Simulation summary

compound & space group & system & method & remark & result \\
\hline
Al4Ca & I4/mmm, #139 & r2SCAN structure & LAK & - & a-axis ρ₀λ figure of merit in the constant-mean-free-path approximation 15.8 ×10⁻¹⁶ Ω m²; ρ₀λ product along c (constant mean free path approximation) 38.1 ×10⁻¹⁶ Ω m²; resistivity times electron mean free path (same λ for all states, from the directional mean of the conductivity) 19.6 ×10⁻¹⁶ Ω m² \\
aqueous [VCl(H2O)5]²⁺ & - & octahedral, triplet & ωB97M-V/SMD//B3LYP-D4 with no outer waters & - & Wiberg index for the vanadium–chlorine bond 0.71; lowest V–O(H2O) WBI 0.28; largest V–O(water) Wiberg bond index 0.42 \\
C (carbon) & Fd-3m, #227 & oxygen-vacancy complex (V_{C}–O_{C}), charge 0, spin 1, about C3v symmetry, nucleus: O with 3 C at 1.53 Å, part of the defect, 2.73 Å from the atom with the most spin & r2SCAN on HSE06 geometries & - & ¹⁷O nuclear quadrupole coupling e²Qq/h 13.1 MHz; Voronoi spin population of the atom 0.010 electrons \\
the gas-phase reaction LaEt3 → LaHEt2 + C2H4 & - & - & CCSD(T)//PBE0-D3(BJ) & not checked against measurements; the saddle lies below the separated products & single-step enthalpy barrier at 298 K 79.8 kJ mol⁻¹ \\
reaction Al(CH3CH(CH2)CH3)3Cl* + Ti(CH3)Cl2* → Al(CH3CH(CH2)CH3)2Cl* + Ti(CH3CH(CH2)CH3)(CH3)Cl2* on Al-terminated γ-TiAl(110) & - & - & optB88-vdW//rev-vdW-DF2 & the same calculation in rev-vdW-DF2 missed its lab check & Ea relative to separately adsorbed reactants 0.88 eV \\
amorphous phase of In-Ga-Zn-O with 5:1:6 cation stoichiometry & - & O atom (bonded to 3 In and 1 Zn at 2.03 to 2.29 Å), defect-free, quenched sample 1 & HSE06 on r2SCAN geometries & such values missed their lab check; a learned potential made the glass & ¹⁷O NMR quadrupolar coupling parameter C_Q 3.46 MHz \\
pyrrole adsorbed on fluorinated monoclinic HfO2(-111), with 18.3 F per nm² & - & coverage 0.76 per nm², intact & r2SCAN+rVV10 & the surface is metastable, as it has a lower form; a bond of the surface opens & adsorbate charge state from Bader charge analysis (net charge, electron gain negative) 0.14 e; vacuum-level change caused by the adsorbate -0.38 eV \\
TiO2 (anatase, 16 f.u.) with Mg on 1 of the Ti sites and F on 2 of the O sites & - & lowest arrangement found, stress-free, space group C2 & r2SCAN+rVV10 & not checked against measurements & lattice constant along the shortest axis 3.782 Å; second-largest lattice parameter 3.782 Å; lattice constant along the longest crystallographic axis 9.544 Å; formula unit volume Vfu 34.13 Å^3; maximum atomic displacement from ideal positions 0.15 Å \\
5-layer stack of MoS2 in AbA BcB CbC BcB AbA stacking & - & sites lettered from the bottom, anions in capitals & r2SCAN+rVV10 & not checked against measurements & conduction band minimum at K relative to the top vacuum level -4.383 eV; layer-projected weight of the conduction band minimum (CBM) on layer 1 from the bottom 50 %; layer-projected weight of the conduction band minimum (CBM) on layer 2 from the bottom 0.00 %; layer-projected weight of the conduction band minimum (CBM) on layer 3 from the bottom 0.00 %; layer-projected weight of the conduction band minimum (CBM) on layer 4 from the bottom 0.00 %; layer-projected weight of the conduction band minimum (CBM) on layer 5 from the bottom 50 % \\
MeCHO adsorbed on amorphous Al2O3 with 7.2 OH per nm² & - & coverage 0.90 per nm², intact & RPBE-D3//r2SCAN+rVV10 & not checked against measurements; one small patch, and a learned potential made the glass; the surface is metastable, as it has a lower form; at best metastable, as a reacted form is lower in r2SCAN+rVV10 & electronic adsorption energy ΔE_ads, exothermic negative -0.86 eV \\
loss of one H atom from adsorbed CH3CH2OH to the Mo(110) surface, leaving CH3CHOH* and H* & - & - & rev-vdW-DF2 & - & C-H separation at the saddle point for the dissociating bond 1.49 Å; ν_imag of the transition state (magnitude, slab frozen) 1036 cm⁻¹; net Bader charge of the adsorbate at the transition state -0.36 e; zero-point energy contribution to the forward activation barrier -0.18 eV \\
(La,Ta)-codoped Hf0.5Zr0.5O2 in the non-polar Pbcn phase, with La on 3.12% and Ta on 3.12% of cation sites & - & stress-free, one quasi-random Hf15Zr15LaTaO64 cell & HSE06 on r2SCAN+rVV10 geometries & not checked against measurements & computed band gap Eg (counting any defect levels) 5.81 eV \\
a free-standing (101) film of 3 cation layers cut from tetragonal (P42/nmc) Hf0.5Zr0.5O2 & - & indexed on a 3.6 × 3.6 × 5.2 Å cell, Hf and Zr in alternate planes, in-plane lattice relaxed, with areas as cut, bare & r2SCAN+rVV10 & not checked against measurements; the film left that phase as it relaxed, and what it became depends on the search & slab energy in excess of the bulk crystal divided by the total area of both surfaces 1.227 J/m²; ΔE vs. bulk monoclinic (P21/c) 670.4 meV per cation; size of the vacuum-level shift from one face to the other 0.02 eV \\
hydrogen interstitial defect in amorphous In-Ga-Zn oxide of metal composition In:Ga:Zn = 2:2:1 & - & mean over samples & r2SCAN + transition-state theory & a learned potential made the glass; the activation energy is too high, to judge by measurements & log10 diffusion coefficient (cm²/s) of the defect with charge +1 at T = 100 °C -17.9; log10 diffusion coefficient (cm²/s) of the defect with charge +1 at T = 200 °C -14.5; log10 diffusion coefficient (cm²/s) of the defect with charge +1 at T = 300 °C -12.2; log10 diffusion coefficient (cm²/s) of the defect with charge +1 at T = 400 °C -10.6 \\
a (110) superlattice of rock-salt MgO and BeO & - & 3 and 1 cation planes in turn, stress-free, space group Pm, pseudocubic axes a ≤ b & r2SCAN+rVV10 & not checked against measurements & average Mg polar off-centering along a 0.029 Å; average polar displacement of Mg along b 0.029 Å; mean Mg polar displacement ⟨uc⟩ 0.119 Å; formal-charge ionic polarization 54.4 μC/cm2 \\
F_O defect in melt-quenched amorphous InGaZnO4 (quench rate: 3 K/ps) & - & at an O site originally bonded to Ga at 1.85 Å, Zn at 2.03 Å, Zn at 2.07 Å, Zn at 2.09 Å & HSE06 (relaxed in HSE06) & a learned potential made the glass; not checked against measurements; one site in one model & (+1/-1) CTL below the CBM -0.80 eV \\